Simulation summary

MnAu6Zn5 intermetallic (P2/m) by r2SCAN meta-GGA => resistivity times mean free path along worst axis 13.7 ×10⁻¹⁶ Ω m²
FrCoTiOF5 (Imma) by r2SCAN+U => sizes of spin moments (with spin-orbit coupling, Co) 2.63 μB
Li2AlH5 (Cmcm) by r2SCAN meta-GGA => nearest neighbours (Al–H) 1.67 Å, nearest neighbours (Li–H) 1.83 Å
Ag2HgGeTeS3 (Cm) by r2SCAN+rVV10 shifted to the HSE06 gap => computed onset above band gap 0.19 eV, onset of direct absorption at 10 per μm 2.39 eV, direct absorption at 589 nm 7.2 per μm, efficiency of an ideal solar cell 0.5 μm thick by direct absorption 21.9 %
KNiIrCl6 (P312) by HSE06 hybrid DFT => sizes of the largest moments within atomic spheres (Ni) 1.69 μB
Ba2RuOF6 (Cc) by r2SCAN shifted to the HSE06 gap (remark: The value of refractive_index_at_long_wavelengths lies beyond what a crystal can have, so it's doubtful) => onset of direct absorption at 10 per μm 0.36 eV, efficiency of an ideal solar cell 0.5 μm thick by direct absorption 6.8 %
CuTi(PO4)2 (P1) by r2SCAN meta-GGA => log moment slope with log volume 0.01, hydrostatic bulk modulus 119 GPa
SmOF (R-3m) by r2SCAN meta-GGA => mean Bader basin volume (Sm) 15.0 Å³, mean Bader basin volume (O) 14.6 Å³, mean Bader basin volume (F) 13.0 Å³
CoNi3Ga4 intermetallic (I4/mmm) by r2SCAN meta-GGA (remark: metallic, and in good metals electrons carry most of the heat) => bulk over shear modulus 2.65, longitudinal sound speed 5.39 km/s, transverse sound speed 2.70 km/s, mean sound speed 3.03 km/s, Debye temperature 394 K, minimum lattice thermal conductivity 1.1 W/(m K)
strontium magnesium silicide (SrMgSi) (P63/mmc) by r2SCAN meta-GGA => formation energy -0.40 eV per atom
VCrNiIr intermetallic (Pmmm), 193Ir Mössbauer resonance by r2SCAN meta-GGA => isomer shift against Ir metal (Ir) 1.73 mm/s
LaPd7Cu5 intermetallic (Imm2) by r2SCAN meta-GGA => electrons per atom (filled shells, La 5d) 2.1, band centre from the Fermi level (filled shells, La 5d) -3.06 eV, electrons per atom (filled shells, La 4f) 0.2, band centre from the Fermi level (filled shells, La 4f) -2.24 eV, electrons per atom (filled shells, Pd 4d) 9.4, band centre from the Fermi level (filled shells, Pd 4d) -2.59 eV
MgRhPt6 intermetallic (P4/mmm) by r2SCAN meta-GGA => colour CIELAB (L*) 88, colour CIELAB (a*) -1, colour CIELAB (b*) 4, colour CIELAB (C*) 4
Pb3EuI8 (R-3m) by r2SCAN+rVV10 => other spins edge below the valence band top 2.22 eV, other spins edge above the conduction band bottom 0.00 eV
GeTeCl (P-1) by r2SCAN+rVV10 => band centre from the valence band top (filled shells, Te 5p) -3.09 eV, electrons per atom (filled shells, Cl 3p) 5.4, band centre from the valence band top (filled shells, Cl 3p) -3.87 eV
Ba3P6O6N8 (P-3) by r2SCAN shifted to the HSE06 gap => refractive index at long wavelengths 1.87, electronic permittivity 3.50, refractive index at 589 nm 1.89, birefringence at long wavelengths 0.002, birefringence at 589 nm 0.004, Abbe number 54
C10H10AgF6N4PS (P21212) by r2SCAN+rVV10 shifted to the HSE06 gap => onset of direct absorption at 1 per μm 4.05 eV, computed onset above band gap 0.03 eV, onset of direct absorption at 10 per μm 4.31 eV, direct absorption at 589 nm 0.00 per μm, efficiency of an ideal solar cell 0.5 μm thick by direct absorption 0.0 %
Y3Rh7Cu2 intermetallic (R-3m) by r2SCAN meta-GGA => mean Bader basin volume (Y) 14.7 Å³, mean Bader basin volume (Rh) 18.6 Å³, mean Bader basin volume (Cu) 13.1 Å³
Sr2InGa3Al4 (P-4m2) by r2SCAN meta-GGA => reflectance (450 nm) 64 %, reflectance (550 nm) 58 %, reflectance (633 nm) 58 %, reflectance (650 nm) 57 %
TaPd9In2 intermetallic (P4/mmm) by r2SCAN meta-GGA => absorption of a small sphere in water (400 to 700 nm) 13 μm²/μm³, absorption of a small sphere in water (700 to 1350 nm) 2.7 μm²/μm³
hafnium zirconium tin nitride (HfZrSnN) (P-6m2) by r2SCAN meta-GGA => unscreened plasma energy of free electrons 5.49 eV, least unscreened plasma energy over polarisations 3.36 eV, lowest plasmon 15.59 eV, sunlight absorbed by an opaque piece 39 %, daylight through a 10 nm film 22 %, width of hyperbolic range 0.00 eV
C4H10INO (P21/c) by HSE06 hybrid DFT => computed band gap 5.61 eV
Cs2Ca3(SO4)4 (P21/c) by r2SCAN meta-GGA => bulk modulus 33 GPa
NiPd intermetallic (Cmcm) by r2SCAN meta-GGA => reflectance (450 nm) 64 %, reflectance (550 nm) 67 %, reflectance (633 nm) 68 %, reflectance (650 nm) 68 %